{"compound": "polar o-ZrO2 co-doped on the cation sublattice with In (6.25%) and Ta (6.25%)", "system": "zero external stress, random alloy modelled by one Zr28In2Ta2O64 SQS", "method": "r2SCAN+rVV10", "effective coordination number (ECN) of In": 6.5, "average bond distance of In to its bonded neighbors [Å]": 2.195, "effective coordination number (ECN) of Zr": 6.7, "average bond distance of Zr to its bonded neighbors [Å]": 2.145, "effective coordination number (ECN) of Ta": 6.6, "average bond distance of Ta to its bonded neighbors [Å]": 2.044}
{"compound": "PtSi", "space_group": "Pnma", "system": "randomly placed Si atoms on Pt sites, 6.0 per 100 lattice sites, or 12% of the Pt sites", "method": "PBEsol", "remark": "the perfect host distorts too; many defects may have changed form on relaxing", "ρ_calc [g/cm³]": 11.1, "ΔV/V_0 vs. the defect-free crystal with equal site count (uncertainty ≥ 0.5 percentage points) [%]": 1.4}
{"compound": "Fe adatom on free-standing monovacancy graphene (one C atom missing)", "system": "adsorbed state, relaxed", "method": "r2SCAN+rVV10", "Q_B(Fe) [e]": 0.81, "Fe magnetic moment (Hirshfeld) [μB]": 1.70, "total spin magnetic moment [μB]": 2, "nearest-neighbor Fe–C distance [Å]": 1.78}
{"compound": "CH2CH2OH* on F-precovered Mo(110), 10.7 F nm⁻²", "system": "periodic surface cell of 1.12 square nanometres", "method": "rev-vdW-DF2", "remark": "the layer has a lower arrangement that the search missed", "d_min(C–Mo), adsorbate C to surface Mo [Å]": 2.33, "d_min(O–Mo), adsorbate O to surface Mo [Å]": 2.17, "longest carbon-hydrogen bond length in the adsorbate [Å]": 1.11, "C–C bond length in the adsorbate [Å]": 1.52, "C–O bond distance in the adsorbate [Å]": 1.47, "O–H bond distance in the adsorbate [Å]": 0.99}
{"compound": "monoclinic hafnium oxide", "space_group": "No. 14", "system": "migration of the F(O)–V(O) pair, path: the lowest for long-range travel within one plane, charge +1", "method": "r²SCAN", "remark": "a rival form or path lies close; not checked against measurements", "lowest principal value of the elastic dipole difference, saddle point minus orientation-averaged ground state (positive = expansive) [eV]": -7.4, "second-largest eigenvalue of the migration dipole tensor P_sad − ⟨P_gs⟩, ground state averaged over its orientations, positive sign for dilation [eV]": -0.4, "largest principal value of the saddle-point elastic dipole tensor relative to the orientationally averaged ground-state dipole tensor (positive for lattice expansion) [eV]": 5.4}
{"compound": "reaction Ir(MeCp)(cod)* → Ir(cyclo[C(CH2)CHCHCHCH])(cod)* + H* on Ir(111) precovered with 1.2 (MeCp) per nm²", "system": "1.61 nm² cell, cod: 1,5-cyclooctadiene", "method": "RPBE//rev-vdW-DF2", "remark": "the reactant is unbound in this method, so this means little", "intrinsic activation energy of the surface step, from the adsorbed reactant [eV]": 1.03}
{"compound": "wurtzite gallium nitride", "system": "N vacancy, net charge +3 e", "method": "HSE06", "remark": "a lower structure may have been missed; this charge state may not be the stable one", "radial distance r from the vacancy site to each of the 3 nearest Ga atoms [Å]": 2.33, "distance of the 4th nearest gallium atom from the vacant lattice site [Å]": 2.44}
{"compound": "indium- and fluorine-doped TiO2 anatase (2 In in place of titanium and 2 F in place of oxygen in 8 formula units)", "system": "most stable configuration found, cell and ions fully relaxed, P-421m symmetry, ideal anatase axes (a ≤ b)", "method": "PBEsol on r2SCAN+rVV10 geometries", "remark": "this method missed its lab check", "clamped-ion permittivity ε_∞,a": 5.57, "high-frequency dielectric constant along b": 5.57, "electronic (ion-clamped) permittivity along c": 5.52}
{"compound": "gaseous TiClBr", "system": "name: bromochlorotitanium", "method": "B2GP-PLYP-D3(BJ)//ωB97X-D3(BJ)", "remark": "the singlet is spin-contaminated, so the true gap is probably about twice this", "singlet–triplet electronic energy gap (E_S − E_T) [eV]": 0.45}
{"compound": "amorphous indium zinc oxide with an atomic In:Zn ratio of 2:1", "system": "O atom (bonded to 4 In; 3.03 Å from the defect) at an O vacancy holding two H (charge +2; as one H on metal and a hydroxyl; the missing O was bonded to 4 In; nearest metals In at 2.1 Å, In at 2.2 Å, In at 2.7 Å, In at 3.1 Å and In at 3.5 Å)", "method": "HSE06 on r2SCAN geometries", "remark": "such values missed their lab check; a learned potential made the glass; the sign means little, as η is near 1", "¹⁷O quadrupole coupling constant (C_Q) [MHz]": -1.47}
{"compound": "TiC", "space_group": "Fm-3m", "system": "Ru on C's site, rich limits set by the pure elements or spontaneous vacancies, ignoring other compounds", "method": "PBEsol on r2SCAN geometries", "remark": "not checked against measurements", "defect formation energy of dissolved Ru, Ti-rich chemical potentials, bulk Ru reference [eV]": 5.28, "defect formation energy of dissolved Ru, C-rich chemical potentials, bulk Ru reference [eV]": 5.95}
{"compound": "amorphous Hf0.5Zr0.5O2 on amorphous SiO2", "system": "Hf atom (bonded to 6 O at 1.95 to 2.18 Å; 0.2 Å into the amorphous Hf0.5Zr0.5O2 from the interface) in a stack", "method": "r2SCAN ΔSCF on HSE06 geometries", "remark": "atoms' shifts narrowly missed their lab check; one small model of the interface; the frozen core made Hf's shifts 21% too large in test molecules", "core-level shift (CLS) of Hf 4f from its mean binding energy at interior sites of the amorphous Hf0.5Zr0.5O2 [eV]": -0.08}